* CuPt₂ in Cmcm, (001) facet, 3.9 Å film: PBEsol E_vac − EF 5.55 eV
* Cd₄HgSTe₄ in R3m, Br dopant on a S site, 1 in 4: r2SCAN substitution energy 0.25 eV
* CuNiY in Pmma: PBEsol lowest ω_opt(Γ) (< 0 if imaginary) 83.21 1/cm
* CaO₄W in P2/c, (010) facet, 11.5 Å film: PBEsol surface energy γ 0.36 J/m²